Calculated properties

We ran HISS on H_i defect in amorphous In-Sn-Zn oxide, cation ratio In:Sn:Zn = 3:1:2 (145-atom sample no. 5, Fermi level at the conduction band minimum, against ½H2) (remark: a learned potential made the glass; the activation energy is too high, to judge by measurements on In-Ga-Zn oxides) and found that its lowest formation energy plus long-range migration barrier (charge +1) is 0.24 eV. When Ca_Ga–Zr_Ga in β-gallium sesquioxide (C2/m) (charge +1, spin 1/2, on the Ga site with 6 O at a mean 2.00 Å and the Ga site with 6 O at a mean 2.00 Å, about C1 symmetry, nucleus: Zr with 6 O at 1.96 to 2.18 Å, part of the defect, 5.15 Å from the atom with the most spin) is calculated with PBEsol on HSE06 geometries, the quadrupole coupling eQVzz/h of ⁹¹Zr is 11.6 MHz and the net spin on the atom (in its Voronoi cell) is 0.000 electrons. When Ru(Me-amd)2(CO)2 adsorbed on Ru(10-15) precovered with 5.9 O per nm² (1.69 nm² cell, Me-amd: N,N'-dimethylacetamidinate) is calculated with rev-vdW-DF2 (remark: the layer rearranges into a higher form than its reference, and a lower one may exist; the search may have missed a lower arrangement of the layer), the shortest bond from adsorbate Ru to surface Ru is 2.79 Å, the shortest bond from adsorbate N to surface Ru is 2.04 Å, the shortest bond from adsorbate C to surface Ru is 2.01 Å, the longest Ru-N bond length within the adsorbate is 2.33 Å, the longest C-N bond length within the adsorbate is 1.48 Å and the C-C bond length within the adsorbate is 1.50 Å. We ran LAK ΔSCF on r²SCAN geometries on the nearest metal to an H on metal at interstitial H (charge -1) in amorphous In-Ga-Zn oxide (In:Ga:Zn = 3:1:1) (remark: not checked against measurements; a learned potential made the glass; without the cell's charged background, about 0.2 eV higher per unit of positive charge; some sites include a lasting rearrangement of the glass; most sites probably have a lower form) and found that its core-level Zn 2p binding-energy shift (relative to its element's mean in the defect-free film, mean over 11 sites where that is Zn) is 0.07 eV, its core-level Zn 2p binding-energy shift (relative to its element's mean in the defect-free film, lowest of 11 sites where that is Zn) is -0.21 eV, its core-level Zn 2p binding-energy shift (relative to its element's mean in the defect-free film, highest of 11 sites where that is Zn) is 0.41 eV, its core-level Zn 2p binding-energy shift (relative to its element's mean in the defect-free film, mean over the 7 sites where it's bonded to 3 O and 1 H) is -0.01 eV and its core-level Zn 2p binding-energy shift (relative to its element's mean in the defect-free film, mean over the 4 sites where it's bonded to 4 O and 1 H) is 0.22 eV. We ran one-shot HSE06 on r²SCAN+rVV10 orbitals and geometries on an isolated slab with 6 metal-atom layers built from bulk P21/c Hf0.5Zr0.5O2 in the (-111) orientation (Hf and Zr in alternate planes, bare, doped with 1 Ta for Hf and 1 N for O per 44 Å² cell, dopants in the outermost cation layer) (remark: the same calculation in r2SCAN+rVV10 missed its lab check) and found that its segregation energy from the film's middle (negative if favorable) is -0.447 eV per Ta. When Mg on Si's site next to Mg on Si's site in 4H-SiC (P63mc) (on the hexagonal site of Si and the quasi-cubic site of Si, net spin 2 μB at charge 0 and 3 μB at charge -1, in a metastable form at charge -1) is calculated with HISS (remark: the spin is unsure; may be a broken-symmetry spin state), the mass-weighted displacement ΔQ between the charge states (0/-1) is 0.83 amu^½ Å and the largest displacement of an atom between the charge states (0/-1) is 0.08 Å. When delafossite platinum cobalt oxide is calculated with GGA-PBEsol (remark: not checked against measurements), the ballistic conductance per area (across the (0001) plane) is 0.00959 ×10¹⁵ S/m², the ballistic conductance per area (across the (10-10) plane) is 0.447 ×10¹⁵ S/m², the ballistic conductance per area (across the (11-20) plane) is 0.480 ×10¹⁵ S/m², the ballistic conductance per area (across the (10-11) plane) is 0.443 ×10¹⁵ S/m² and the ballistic conductance per area (mean over all planes) is 0.364 ×10¹⁵ S/m². We ran r²SCAN on an O vacancy near the interface of SiO2 on Si(001) (3.1 Å into the amorphous SiO2 from interface 2, at a site bonded to 2 Si) (remark: one site in one model; one charge is only metastable; its rebonding leaves an atom further out short of a bond; the defect moves or rebonds away from this site; not converged with the cell's size; the same calculation in HSE06 missed its lab check) and found that its transition level above valence band of Si (+2/0) is -1.00 eV. We ran r²SCAN on an O atom (bonded to 3 Ga at 1.86 to 1.93 Å) in amorphous phase of In-Ga-Zn-O with 2:3:1 cation stoichiometry (defect-free, quenched sample 4) (remark: such values missed their lab check; a learned potential made the glass) and found that its quadrupole coupling C_Q of ¹⁷O is 5.84 MHz and its field-gradient asymmetry η is 0.21. We ran r²SCAN+rVV10//rev-vdW-DF2 on the loss of one H atom from adsorbed N2H4 to the Mo(321) surface, leaving NH2NH* and H*, at a CO precoverage of 9.0 per nm² (1.11 nm² cell) (remark: the same calculation in rev-vdW-DF2 missed its lab check on clean surfaces' barriers; the layer rearranges into a lower form than its reference; the layer has a lower arrangement that the search missed; counts from the reactant's rearranged layer; the search may have missed a lower arrangement of the layer) and found that its activation barrier from the adsorbed reactant is 1.31 eV. When the band of the twist of SiH2 bonded to two O (mixed with the bend of OH bonded to two Zn; one mode per cell) at the reacting site after the step O-H* + O-SiH3* → (O)2SiH2* + H2 (earlier: SiH3(NiPr2) binds at O-H and loses NiPr2 as HNiPr2) on amorphous InGaZnO4 with 6.9 OH per nm² (1.2 nm² cell) is calculated with rev-vdW-DF2 (remark: not checked against measurements; one small patch, and a learned potential made the glass; the product may have lower forms), the infrared intensity (per cell, field normal to the surface) is 0.2 km/mol. When an ordered monolayer of the amine C8H19N (R-NH2 → RNH2*, R = octyl) on uncoated rutile-phase GeO2(110) (2.8 molecules per nm², 1 per cell) is calculated with rev-vdW-DF2 (remark: sensitive to the slab's thickness), the number of gauche bonds in the tails is 0 per cell, the mean number of bonds to the surface is 1 per molecule and the bond length from the molecule's N to the surface's Ge is 2.07 Å.